| crystal | symmetry | system | functional | result |
|---|---|---|---|---|
| Ni4Mn | I4/m, No. 87 | - | PBEsol+DMFT | largest lasting moment of a d shell in the paramagnet 3.347 μB; largest instantaneous moment of a d shell 3.547 μB |
| MoNbTe4 | P-3m1, No. 164 | - | PBEsol+DMFT | largest lasting moment of a d shell in the paramagnet 0.294 μB; largest instantaneous moment of a d shell 1.798 μB; mass enhancement of the quasiparticles 1.167 |
| Ti3Sn | Pmmn | - | PBEsol+DMFT | largest lasting moment of a d shell in the paramagnet 0.272 μB; largest instantaneous moment of a d shell 1.694 μB; mass enhancement of the quasiparticles 1.294 |
| cobalt(II) sulfide | I4/m, No. 87 | - | PBEsol+DMFT | largest lasting moment of a d shell in the paramagnet 0.265 μB; largest instantaneous moment of a d shell 1.432 μB; mass enhancement of the quasiparticles 1.579 |
| Pd2Co3Ge3 | P3m1, No. 156 | fixed Co3Pd2Ni3 cell | PBEsol+DMFT | largest lasting moment of a d shell in the paramagnet 0.557 μB; largest instantaneous moment of a d shell 1.513 μB; mass enhancement of the quasiparticles 1.659 |
| Pd3NiCo4 | R-3m, No. 166 | - | PBEsol+DMFT | largest lasting moment of a d shell in the paramagnet 1.646 μB; largest instantaneous moment of a d shell 1.904 μB; mass enhancement of the quasiparticles 4.923 |
| Ni3Fe5Mn2 | P2/m, No. 10 | - | PBEsol+DMFT | largest lasting moment of a d shell in the paramagnet 1.949 μB; largest instantaneous moment of a d shell 2.436 μB |
| Hg2Mn2MgTe5 | Cm, No. 8 | - | PBEsol+DMFT | largest lasting moment of a d shell in the paramagnet 4.813 μB; largest instantaneous moment of a d shell 4.833 μB |
| paramontroseite vanadium dioxide | Pnma, No. 62 | [001] axis strained uniaxially by -2% | PBEsol+DMFT | largest lasting moment of a d shell in the paramagnet 0.707 μB; largest instantaneous moment of a d shell 1.586 μB; mass enhancement of the quasiparticles 2.124 |
| VMn2Ge | P4/mmm | -2.4% biaxial strain in the (100) plane | PBEsol+DMFT | largest lasting moment of a d shell in the paramagnet 0.480 μB; largest instantaneous moment of a d shell 1.933 μB; mass enhancement of the quasiparticles 1.585 |
| MnCo4Al5 | P4/mmm | - | PBEsol+DMFT | largest lasting moment of a d shell in the paramagnet 1.991 μB; largest instantaneous moment of a d shell 2.592 μB |
| tetramanganese nitride | Pm-3m, No. 221 | -1.5% isotropic strain within the (110) plane | PBEsol+DMFT | largest lasting moment of a d shell in the paramagnet 2.805 μB; largest instantaneous moment of a d shell 3.236 μB |